Calculated properties

Crystal	Symmetry	System	Theory	Remark	E_vac − EF [eV]
Ag2Al4CuIr(11-20) slab	P3m1, #156	t_film = 4.2 Å	r2SCAN+SOC	-	4.50
RuNi3Al4	P4/mmm	(110) surface, 10.4 Å film	HSE	-	4.86
Al2NiPtTi2(11-20) slab	P-6m2, #187	t_film = 8.7 Å	r2SCAN+rVV10	-	4.84
AgIn4(001) slab	I4/m, #87	t_film = 9.8 Å	r²SCAN	doubtful: the cells may differ in a second way, such as a distortion that only some of them made, so their differences needn't come from the stated change	4.01